First-principles data

bare amorphous InGaZnO4, surface Ga atom (bonded to 3 O; 2.5 Å below the adsorbate-free surface's top heavy atom) beside reacted Si2H6 (split into H3OSi (with O from the slab, with no bond to the surface) and SiH3 (on O)), coverage 0.86 per nm²; HSE06 ΔSCF on r²SCAN+rVV10 geometries (remark: its lab check passed, but had no case like this; one small patch, and a learned potential made the glass; other products may be lower); core-level Ga 2p3/2 binding-energy shift (relative to the substrate's own line): -0.17 eV
clean (10-10)-oriented GaN surface, surface Ga atom (bonded to 3 N, and to Cl of the adsorbate; 0.1 Å below the adsorbate-free surface's top heavy atom; one of 2 alike) beside the adsorbed product of the step MoO2Cl2 → MoO2Cl* + Cl*, coverage 1.01 per nm²; PBEsol ΔSCF on r²SCAN+rVV10 geometries (remark: its lab check passed, but had no case like this; the product may have lower forms); core-level Ga 2p3/2 binding-energy shift (relative to the substrate's own line): 0.27 eV